* Cr2Mn2Mo(110) slab (space group I4/mmm, No. 139): r²SCAN+rVV10 electron work function 4.69 eV